Simulation summary

Task: estimate the HSE06 on r2SCAN geometries result for a Zn atom (bonded to 5 O; 3.35 Å from the defect) at interstitial H (charge -1; as H on metal; nearest metals Zn at 1.6 Å, Zn at 2.0 Å, Zn at 2.4 Å, Ga at 2.5 Å and Ga at 2.9 Å) in amorphous Ga-Zn oxide (Ga:Zn = 1:2) (remark: such values missed their lab check; a learned potential made the glass; usually not the lowest form at this charge; includes a lasting rearrangement of the glass).
Answer: ⁶⁷Zn NMR quadrupolar coupling parameter C_Q -10.3 MHz

Task: estimate the r²SCAN result for a Zn atom (bonded to 4 O; 2.90 Å from the defect) at interstitial H (charge +1; as a hydroxyl; nearest metals Zn at 2.3 Å, Zn at 2.4 Å, In at 2.5 Å, In at 2.7 Å and Zn at 2.9 Å) in amorphous In-Zn mixed oxide with a molar In-to-Zn ratio of 1:5 (remark: such values missed their lab check; a learned potential made the glass).
Answer: ⁶⁷Zn NMR quadrupolar coupling parameter C_Q -20.3 MHz and electric-field-gradient (EFG) asymmetry η 0.63

Task: estimate the LAK on r2SCAN geometries result for a Zn atom (bonded to 3 O; to 4 O without the defect; 2.84 Å from the defect) at an O vacancy with one H 2.5 Å away (charge -1; as H on metal; the missing O was bonded to 1 In and 2 Zn; the metals nearest to the vacant site are Zn at 1.2 Å, In at 1.9 Å, Zn at 2.8 Å, Ga at 3.1 Å and Ga at 3.4 Å) in low-density non-crystalline InGaZnO4 (mass density 5.24 g/cm³) (remark: such values missed their lab check; a learned potential made the glass; metals trap two of the electrons, and in HSE06 such forms are almost never as stable as charge +1).
Answer: ⁶⁷Zn NMR quadrupolar coupling parameter C_Q 51.9 MHz

Task: estimate the LAK on r2SCAN geometries result for a Zn atom (bonded to 4 O; 2.85 Å from the defect) at an O vacancy holding one H (charge +1; as H on metal; the missing O was bonded to 1 In and 3 Zn; nearest metals Zn at 1.7 Å, In at 1.9 Å, Zn at 2.2 Å, Zn at 2.7 Å and In at 3.3 Å) in amorphous In-Zn mixed oxide with a molar In-to-Zn ratio of 1:2 (remark: such values missed their lab check; a learned potential made the glass).
Answer: ⁶⁷Zn NMR quadrupolar coupling parameter C_Q -11.6 MHz

Task: estimate the HSE06 on r2SCAN geometries result for a Zn atom (bonded to 4 O and 1 H; to 5 O without the defect; 1.86 Å from the defect) at an O vacancy holding one H (charge +1; as H on metal; the missing O was bonded to 2 Ga and 1 Zn; nearest metals Ga at 1.7 Å, Zn at 2.1 Å, Ga at 2.8 Å, Zn at 2.9 Å and In at 3.4 Å) in amorphous indium gallium zinc oxide with an atomic ratio of In:Ga:Zn = 2:1:2 (remark: such values missed their lab check; a learned potential made the glass; includes a lasting rearrangement of the glass).
Answer: ⁶⁷Zn NMR quadrupolar coupling parameter C_Q 12.4 MHz

Task: estimate the HSE06 on r2SCAN geometries result for a Zn atom (bonded to 4 O; 3.26 Å from the defect) at interstitial H (charge -1; as a hydroxyl; nearest metals Ga at 2.4 Å, Zn at 2.4 Å, Zn at 2.8 Å, Zn at 3.0 Å and Zn at 3.1 Å) in amorphous Ga-Zn oxide (Ga:Zn = 1:5) (remark: such values missed their lab check; a learned potential made the glass; metals trap two of the electrons, and in HSE06 such forms are almost never as stable as charge +1; includes a lasting rearrangement of the glass).
Answer: ⁶⁷Zn NMR quadrupolar coupling parameter C_Q 20.7 MHz

Q: What does HSE06 on r2SCAN geometries give for a Zn atom (bonded to 5 O; 3.15 Å from the defect) at an O vacancy (charge 0; the missing O was bonded to 2 In and 1 Zn; nearest metals In at 1.2 Å, In at 2.1 Å, Zn at 2.2 Å, Zn at 3.1 Å and In at 3.4 Å) in amorphous In-Zn mixed oxide with a molar In-to-Zn ratio of 5:1 (remark: such values missed their lab check; a learned potential made the glass; the sign means little, as η is near 1)?
A: The ⁶⁷Zn NMR quadrupolar coupling parameter C_Q is -9.1 MHz.

Q: What does HSE06 on r2SCAN geometries give for a Zn atom (bonded to 4 O at 1.91 to 2.05 Å) in amorphous Ga-Zn mixed oxide with a molar Ga-to-Zn ratio of 5:1 (defect-free quenched configuration #6) (remark: such values missed their lab check; a learned potential made the glass)?
A: The ⁶⁷Zn NMR quadrupolar coupling parameter C_Q is 20.8 MHz.